The etch step (*O)2Si(CH3)2 + HF(g) + H2O(g) → (*O)2SiF(CH3) + CH4(g) + H2O(g) (HF replacing CH3, with H2O as the proton's relay) on amorphous SiO₂ with 4.1 × 10¹⁴ Si-CH₃ groups/cm² (reacting Si: initial d(Si-O) = 1.64, 1.65 Å, d(Si-C) = 1.84, 1.85 Å, 1.85 Å bond broken, 1.45 nm² supercell) was studied in HSE06-D3(BJ)//r2SCAN+rVV10 (remark: not checked against measurements; one patch of a glass that a learned potential made; one site of one small amorphous model), where its total adsorption energy of the two co-adsorbed reactants (negative for exothermic adsorption) equals -1.06 eV.
Within rev-vdW-DF2//r2SCAN+rVV10, the etch step (*N)SiF3 + HF(g) + NH3(g) → *NH + NH3(g) + SiF4(g) (HF breaking the last Si-N back bond, with NH3 as the proton's relay; once the site has reacted with 2 HF) on a-Si₃N₄ with 4.3 NH₂/nm² and 4.3 NH/nm² (Si site, reactant r(Si-F) = 1.57, 1.58, 1.59 Å and r(Si-N) = 1.68 Å, rupture of the 1.68 Å bond, A_cell = 1.16 nm²) (remark: not checked against measurements; one patch of a glass that a learned potential made; one site of one small amorphous model; the reference surface relaxed to a lower form; the surface is metastable, as it has a lower form) is found to have a total adsorption energy of the two co-adsorbed reactants (negative for exothermic adsorption) of -1.52 eV.
The etch step (*NH)2(*O)Si(OH) + HF(g) + HF(g) → (*NH)2SiF(OH) + *OH + HF(g) (HF breaking the Si-O back bond, with a second HF as the proton's relay) on NH₂/OH/NH-terminated a-Si₂N₂O (1.7, 3.4 and 3.4 groups/nm², respectively) (reacting Si: initial d(Si-O) = 1.62, 1.66 Å, d(Si-N) = 1.70, 1.73 Å, 1.66 Å bond broken, 1.18 nm² supercell) was studied in r2SCAN+rVV10 (remark: not checked against measurements; one patch of a glass that a learned potential made; one site of one small amorphous model; the surface is metastable, as it has a lower form), where its total adsorption energy of the two co-adsorbed reactants (negative for exothermic adsorption) equals -1.74 eV and its net energy change from separated reactants to separated products at the best site located equals -0.92 eV.